Relaxed structures from a DFT study of B on Si's site next to O on C's site in SiC (F-43m); 3C polytype

They can include metastable forms, forms that only their symmetry keeps from distorting, and reference structures, such as a clean host or a free molecule. Many lattices were held, and may come from another functional. Learned potentials proposed many of the starting structures, and made any amorphous part.

A supercell with the defect (1 B, 44 C, 1 O and 44 Si atoms, charge +1), relaxed in r2SCAN:
90
Lattice="6.535 6.535 -4.3567 -6.535 4.3567 -6.535 -6.535 4.3567 6.535" pbc="T T T"
C -1.093 9.801 -9.791
Si -2.193 10.899 -8.71
C -1.078 7.626 -7.63
C -3.265 9.814 -7.628
C 1.079 9.799 -7.615
B -4.087 6.806 -6.807
Si -2.178 8.714 -6.554
Si 2.182 8.701 -6.527
Si -4.361 10.899 -6.538
Si -0.01 10.887 -6.517
C -3.332 7.558 -5.564
C -1.079 5.444 -5.446
C 1.089 7.619 -5.446
C -5.448 9.808 -5.45
C -1.101 9.794 -5.444
C -3.274 11.987 -5.444
C -5.436 14.197 -5.413
O -5.611 5.282 -5.276
Si -2.202 6.533 -4.413
Si 2.18 6.536 -4.353
Si -4.359 8.685 -4.414
Si -0.007 8.706 -4.357
Si -6.532 10.893 -4.358
Si -2.188 10.888 -4.358
Si -4.357 13.07 -4.351
Si -4.359 4.315 -4.309
Si -6.578 6.531 -4.311
C -7.634 5.443 -3.256
C 1.093 5.443 -3.261
C -3.295 5.451 -3.297
C -5.439 7.592 -3.298
C -1.111 7.612 -3.288
C 3.264 7.636 -3.263
C -7.625 9.801 -3.267
C -3.274 9.776 -3.291
C 1.081 9.806 -3.271
C -5.44 11.98 -3.267
C -1.068 3.264 -3.249
Si 0.058 2.18 -2.155
Si -2.173 4.35 -2.183
Si 2.197 4.36 -2.183
Si -4.358 6.53 -2.173
Si -0.007 6.534 -2.186
Si -8.729 6.551 -2.164
Si -6.539 8.71 -2.184
Si -2.18 8.705 -2.188
Si 2.171 8.731 -2.17
Si -8.709 10.909 -2.183
Si -4.35 10.877 -2.189
Si -6.531 13.057 -2.176
C -1.055 1.1 -1.058
C -3.267 3.268 -1.092
C -5.456 5.45 -1.087
C -1.072 5.423 -1.092
C -7.647 7.648 -1.085
C -3.261 7.613 -1.092
C 1.084 7.637 -1.088
C -5.438 9.791 -1.1
C -1.089 9.806 -1.093
C -3.261 11.98 -1.09
C 1.208 3.205 -1.028
C -9.865 9.922 -1.027
Si -2.183 2.18 0.002
Si 0.054 4.33 -0.004
Si -4.36 4.357 0.001
Si -6.548 6.549 0.002
Si -2.163 6.524 -0.003
Si -4.35 8.709 -0.002
Si -0.001 8.726 0.002
Si -8.738 8.772 0.002
Si -6.528 10.885 -0.006
Si -2.168 10.891 0.001
C -1.057 3.237 1.084
C -3.255 5.436 1.085
C -7.639 5.455 1.085
C -5.441 7.624 1.087
C -1.082 7.628 1.087
C -9.83 7.66 1.088
C -3.262 9.809 1.088
Si -6.54 4.364 2.174
Si -2.172 4.354 2.184
Si -8.707 6.544 2.19
Si -4.349 6.535 2.171
Si -6.528 8.712 2.181
Si -2.18 8.71 2.168
Si -0.041 10.854 2.184
C -3.274 3.291 3.288
C -5.444 5.45 3.258
C -3.258 7.631 3.255
Si -4.357 4.417 4.382

A supercell with the defect (1 B, 44 C, 1 O and 44 Si atoms, charge +1), relaxed in HSE06:
90
Lattice="6.535 6.535 -4.3567 -6.535 4.3567 -6.535 -6.535 4.3567 6.535" pbc="T T T"
C -1.094 9.801 -9.79
Si -2.194 10.899 -8.71
C -1.078 7.625 -7.63
C -3.265 9.814 -7.628
C 1.079 9.798 -7.614
B -4.084 6.808 -6.81
Si -2.178 8.714 -6.555
Si 2.182 8.701 -6.527
Si -4.361 10.899 -6.539
Si -0.011 10.887 -6.516
C -3.333 7.558 -5.566
C -1.079 5.444 -5.446
C 1.089 7.619 -5.446
C -5.448 9.808 -5.45
C -1.102 9.793 -5.443
C -3.274 11.986 -5.444
C -5.436 14.197 -5.413
O -5.614 5.278 -5.272
Si -2.202 6.533 -4.413
Si 2.18 6.536 -4.352
Si -4.358 8.685 -4.414
Si -0.007 8.706 -4.357
Si -6.532 10.893 -4.358
Si -2.188 10.888 -4.357
Si -4.357 13.07 -4.351
Si -4.361 4.315 -4.309
Si -6.577 6.529 -4.311
C -7.635 5.442 -3.255
C 1.093 5.443 -3.261
C -3.295 5.451 -3.298
C -5.439 7.591 -3.299
C -1.112 7.612 -3.288
C 3.264 7.637 -3.263
C -7.624 9.801 -3.267
C -3.274 9.775 -3.291
C 1.08 9.806 -3.271
C -5.44 11.98 -3.267
C -1.068 3.264 -3.249
Si 0.058 2.181 -2.155
Si -2.173 4.351 -2.184
Si 2.198 4.36 -2.183
Si -4.358 6.53 -2.172
Si -0.007 6.534 -2.186
Si -8.729 6.551 -2.164
Si -6.539 8.709 -2.185
Si -2.18 8.705 -2.188
Si 2.171 8.732 -2.17
Si -8.709 10.909 -2.183
Si -4.349 10.877 -2.189
Si -6.531 13.056 -2.176
C -1.055 1.1 -1.058
C -3.267 3.268 -1.093
C -5.456 5.45 -1.087
C -1.072 5.423 -1.092
C -7.647 7.648 -1.085
C -3.26 7.613 -1.092
C 1.084 7.637 -1.088
C -5.438 9.79 -1.101
C -1.089 9.806 -1.093
C -3.261 11.98 -1.09
C 1.209 3.204 -1.028
C -9.865 9.923 -1.026
Si -2.183 2.18 0.002
Si 0.054 4.33 -0.004
Si -4.361 4.357 0.001
Si -6.548 6.549 0.002
Si -2.162 6.524 -0.003
Si -4.349 8.709 -0.002
Si -0.001 8.726 0.002
Si -8.738 8.773 0.001
Si -6.528 10.885 -0.006
Si -2.167 10.892 0.002
C -1.056 3.236 1.083
C -3.255 5.436 1.084
C -7.639 5.455 1.085
C -5.441 7.624 1.087
C -1.081 7.629 1.087
C -9.83 7.66 1.088
C -3.261 9.809 1.088
Si -6.54 4.365 2.174
Si -2.172 4.353 2.183
Si -8.708 6.545 2.189
Si -4.348 6.534 2.171
Si -6.527 8.712 2.181
Si -2.179 8.71 2.168
Si -0.04 10.854 2.186
C -3.274 3.292 3.288
C -5.444 5.45 3.258
C -3.258 7.631 3.255
Si -4.356 4.418 4.381

A supercell with the defect (1 B, 44 C, 1 O and 44 Si atoms, charge +1), relaxed in PBEsol:
90
Lattice="6.535 6.535 -4.3567 -6.535 4.3567 -6.535 -6.535 4.3567 6.535" pbc="T T T"
C -1.093 9.801 -9.789
Si -2.194 10.899 -8.71
C -1.078 7.624 -7.629
C -3.266 9.813 -7.627
C 1.078 9.799 -7.615
B -4.089 6.803 -6.805
Si -2.181 8.711 -6.553
Si 2.182 8.702 -6.528
Si -4.362 10.899 -6.538
Si -0.011 10.887 -6.517
C -3.338 7.552 -5.567
C -1.078 5.444 -5.446
C 1.089 7.618 -5.446
C -5.449 9.808 -5.449
C -1.103 9.792 -5.443
C -3.274 11.986 -5.445
C -5.434 14.196 -5.415
O -5.602 5.29 -5.285
Si -2.203 6.535 -4.414
Si 2.18 6.535 -4.351
Si -4.357 8.685 -4.415
Si -0.007 8.705 -4.357
Si -6.534 10.893 -4.357
Si -2.188 10.887 -4.358
Si -4.356 13.069 -4.351
Si -4.358 4.317 -4.311
Si -6.576 6.532 -4.313
C -7.634 5.442 -3.256
C 1.093 5.442 -3.259
C -3.293 5.453 -3.297
C -5.438 7.593 -3.298
C -1.112 7.612 -3.289
C 3.264 7.637 -3.262
C -7.626 9.801 -3.265
C -3.275 9.775 -3.292
C 1.08 9.806 -3.272
C -5.44 11.98 -3.267
C -1.068 3.264 -3.248
Si 0.058 2.182 -2.154
Si -2.174 4.352 -2.184
Si 2.197 4.357 -2.18
Si -4.358 6.531 -2.171
Si -0.007 6.534 -2.186
Si -8.728 6.551 -2.165
Si -6.538 8.709 -2.185
Si -2.18 8.706 -2.187
Si 2.171 8.733 -2.17
Si -8.712 10.908 -2.181
Si -4.349 10.876 -2.19
Si -6.531 13.056 -2.176
C -1.056 1.102 -1.06
C -3.268 3.269 -1.093
C -1.071 5.422 -1.092
C -5.457 5.45 -1.086
C -7.647 7.649 -1.085
C -3.26 7.613 -1.091
C 1.083 7.637 -1.089
C -5.437 9.79 -1.101
C -1.089 9.806 -1.093
C -3.261 11.98 -1.09
C 1.21 3.198 -1.022
C -9.871 9.924 -1.02
Si -2.184 2.181 0.001
Si 0.054 4.329 -0.006
Si -4.361 4.357 0
Si -6.548 6.55 0.002
Si -2.161 6.524 -0.003
Si -4.348 8.709 -0.002
Si 0 8.727 0.003
Si -8.738 8.773 -0.001
Si -6.527 10.884 -0.006
Si -2.167 10.892 0.002
C -1.057 3.238 1.082
C -3.255 5.436 1.084
C -7.639 5.456 1.084
C -5.441 7.624 1.087
C -1.081 7.629 1.087
C -9.827 7.66 1.086
C -3.261 9.81 1.088
Si -6.54 4.365 2.173
Si -2.171 4.353 2.183
Si -8.708 6.546 2.189
Si -4.348 6.534 2.171
Si -6.527 8.712 2.181
Si -2.179 8.711 2.168
Si -0.04 10.855 2.183
C -3.274 3.292 3.288
C -5.444 5.45 3.257
C -3.259 7.63 3.256
Si -4.355 4.418 4.382

A supercell with the defect (1 B, 44 C, 1 O and 44 Si atoms, charge +1), relaxed in RPBE:
90
Lattice="6.535 6.535 -4.3567 -6.535 4.3567 -6.535 -6.535 4.3567 6.535" pbc="T T T"
C -1.094 9.801 -9.789
Si -2.194 10.899 -8.71
C -1.079 7.624 -7.629
C -3.266 9.813 -7.627
C 1.078 9.799 -7.615
B -4.089 6.803 -6.805
Si -2.181 8.711 -6.552
Si 2.182 8.701 -6.527
Si -4.362 10.899 -6.538
Si -0.011 10.887 -6.516
C -3.338 7.553 -5.565
C -1.078 5.444 -5.446
C 1.089 7.618 -5.446
C -5.448 9.808 -5.449
C -1.103 9.792 -5.443
C -3.274 11.986 -5.444
C -5.435 14.196 -5.416
O -5.597 5.295 -5.289
Si -2.202 6.535 -4.413
Si 2.18 6.535 -4.352
Si -4.357 8.685 -4.414
Si -0.007 8.705 -4.357
Si -6.534 10.893 -4.357
Si -2.188 10.887 -4.358
Si -4.356 13.069 -4.351
Si -4.355 4.315 -4.309
Si -6.578 6.535 -4.311
C -7.635 5.442 -3.256
C 1.093 5.442 -3.26
C -3.292 5.452 -3.296
C -5.438 7.594 -3.297
C -1.112 7.612 -3.288
C 3.264 7.637 -3.263
C -7.626 9.801 -3.265
C -3.274 9.775 -3.291
C 1.08 9.806 -3.272
C -5.44 11.98 -3.267
C -1.068 3.264 -3.248
Si 0.058 2.182 -2.155
Si -2.173 4.352 -2.184
Si 2.196 4.357 -2.18
Si -4.358 6.531 -2.171
Si -0.007 6.534 -2.186
Si -8.728 6.551 -2.165
Si -6.538 8.709 -2.185
Si -2.18 8.706 -2.187
Si 2.171 8.732 -2.17
Si -8.712 10.907 -2.181
Si -4.349 10.876 -2.189
Si -6.531 13.056 -2.176
C -1.057 1.102 -1.061
C -3.268 3.269 -1.093
C -1.071 5.423 -1.092
C -5.457 5.45 -1.086
C -7.647 7.649 -1.085
C -3.26 7.613 -1.091
C 1.083 7.637 -1.089
C -5.438 9.791 -1.1
C -1.089 9.806 -1.093
C -3.261 11.98 -1.091
C 1.208 3.199 -1.022
C -9.87 9.922 -1.021
Si -2.184 2.181 0.001
Si 0.054 4.33 -0.006
Si -4.361 4.357 0
Si -6.548 6.55 0.002
Si -2.162 6.524 -0.003
Si -4.349 8.709 -0.002
Si 0 8.727 0.002
Si -8.737 8.773 -0.001
Si -6.527 10.884 -0.006
Si -2.167 10.892 0.002
C -1.058 3.239 1.082
C -3.255 5.436 1.084
C -7.639 5.455 1.084
C -5.441 7.624 1.087
C -1.081 7.629 1.087
C -9.826 7.659 1.087
C -3.262 9.81 1.088
Si -6.54 4.365 2.173
Si -2.172 4.353 2.183
Si -8.707 6.545 2.189
Si -4.349 6.534 2.171
Si -6.527 8.712 2.181
Si -2.18 8.71 2.168
Si -0.041 10.853 2.18
C -3.274 3.292 3.288
C -5.444 5.45 3.257
C -3.259 7.63 3.256
Si -4.355 4.418 4.381
